- Sn₂SiTe₂SeS (space group Cm): r2SCAN hole mass (harmonic mean over directions) 0.177 m_e
- PbAgLa(11-20) surface (space group P6₃mc), thickness t = 7.3 Å: LDA work function 4.07 eV
- Cu₃Ba₄O₆Se (space group Im-3m), neutral oxygen vacancy, relative to the pure elements, supercell of 28 atoms: r2SCAN+D3(BJ)-ATM formation energy 2.90 eV
- NbLiCl₆ (space group R-3): r2SCAN lattice constant a 6.232 Å, lattice constant c 16.96 Å
- IrTiGe(001) surface (space group Pnma), thickness t = 14.7 Å: r2SCAN surface energy 2.21 J/m²
- GeHfBr6 (space group C2/m): r2SCAN+rVV10 volume 30.4 Å³ per atom
- PtIr₃(11-20) surface (space group R-3m), thickness t = 6.8 Å: HSE03 density of states within about 0.2 eV of the Fermi level 0.967 states/eV per atom
- Mo2ReS5Te (space group Cm), Bi substituting for Te, 1 in 4: rev-vdW-DF2 (remark: doubtful: it includes the strain energy of another functional's geometry) substitution energy 0.03 eV
- Hf2PSe (space group R3m): r2SCAN+rVV10 density of states within about 0.2 eV of the Fermi level 0.561 states/eV per atom, mean Fermi velocity 4.972 10⁵ m/s
- LaPt3Sn (space group P4mm), neutral La interstitial, 30-atom cell: r2SCAN+SOC density of states within about 0.4 eV of the Fermi level 0.458 states/eV per atom
- SnNi₂LaP, thin film exposing the (100) face, film thickness ~11 Å, plane indexed on the ordered lattice, Y replacing the outermost La atoms: HSE06 calculated band gap 0.00 eV
- cubic BaSnO3 (space group Pm-3m), B substituting for Sn, 1 in 8: vdW-DF-cx net spin moment of the cell 1 μB, largest spin moment on one atom 0.211 μB
- Mn₄C (space group Pm-3m): r2SCAN+rVV10 density of states within about 0.4 eV of the Fermi level 0.715 states/eV per atom, spin polarisation near the Fermi level -30.35 %, largest spin moment on one atom 3.994 μB
- ordered TaVSi₂As₁.₅P₀.₅ (space group I4mm): r2SCAN formation energy -0.50 eV per atom
- RhMnAsO (space group P4/nmm), neutral interstitial nitrogen, simulation box of 32 atoms: HISS net spin moment of the cell 2.385 μB, largest spin moment on one atom 4.273 μB
- ordered Ba₀.₂₅Ca₀.₇₅Pd₂ (space group P3m1), neutral interstitial nitrogen, relative to the pure elements, supercell of 36 atoms: PET-OMAD-S (machine-learned potential) formation energy 0.25 eV
- Mg3Al13 (space group Amm2), neutral Al vacancy (site 7 of 7), 32-atom cell: WC (remark: doubtful: the k-mesh, or the interpolation on it, may be too coarse) density of states within about 0.4 eV of the Fermi level 0.369 states/eV per atom
- Nb₂HfC₃ (space group P-3m1): PBEsol (remark: without LO-TO splitting) highest zone-center phonon 639 cm⁻¹
- Co₃RbO₆(010) surface (space group C2/m), thickness t = 12.6 Å: PBEsol mean distance to the nearest neighbour 1.928 Å, distance between the film's outermost nuclei 11.08 Å, shortest distance between two atoms 1.728 Å
- Co₂C (space group Pnnm): PBEsol elastic Debye temperature 616.4 K
- Co₂La₂Mg(010) surface (space group Immm), thickness t = 11.4 Å: rMS-RPBEl calculated band gap 0.00 eV
- Pt5GaBi (space group P4/mmm), As substituting for Bi, 1 in 4: r2SCAN lattice constant a 3.967 Å, lattice constant c 7.593 Å, mean distance from the doped site to its 8 nearest neighbours 2.668 Å, change in volume per atom -2.222 %
- Ta₄N₅ (space group I4/m), antimony substituting for tantalum, x_Sb = 6.25%: r2SCAN density of states within about 0.4 eV of the Fermi level 0.186 states/eV per atom
- CuAu₂, thin film exposing the (001) face, thickness of about 11 Å, with substitution of the outermost Au by Pd: PBEsol mean distance to the nearest neighbour 2.594 Å, height between the outermost atoms 8.876 Å, distance from a replaced site to the nearest atom of the rest of the film 2.561 Å
- TaFe (space group Pm-3m), Nb substituting for Ta, 1 in 16: r2SCAN substitution energy 0.22 eV
- Pd8Te, (110) film, about 12 Å thick: HSE06 density of states within about 0.2 eV of the Fermi level 0.678 states/eV per atom
- W₃V₈Hf (space group P3m1), neutral hafnium-on-vanadium antisite (site 1 of 4), relative to the pure elements, supercell of 36 atoms: PBEsol formation energy 1.28 eV
- CuIr₂Mg₃ (space group C2/m), nickel substituting for iridium, site fraction 1/8: r2SCAN density of states within about 0.4 eV of the Fermi level 0.268 states/eV per atom
- CoTa₂Si₂ (space group C2/m): PBEsol density of states within about 0.4 eV of the Fermi level 0.517 states/eV per atom
- Mo₃NbS₇Se (space group Pm), neutral molybdenum self-interstitial, simulation box of 24 atoms: rev-vdW-DF2 (remark: doubtful: the cells may differ in a second way, such as a distortion that only some of them made, so their differences needn't come from the stated change) density of states within about 0.4 eV of the Fermi level 0.247 states/eV per atom
- SnRbCl₃ (space group P2₁/m): MACE-MPA-0+D3(BJ) (machine-learned potential) (remark: without LO-TO splitting) highest zone-center phonon 261 cm⁻¹
- AlGa₆N₇ (space group Cm), neutral nitrogen vacancy (site 3 of 7), simulation box of 28 atoms: PBEsol (remark: doubtful) net spin moment of the cell 0.068 μB, largest spin moment on one atom 0.004 μB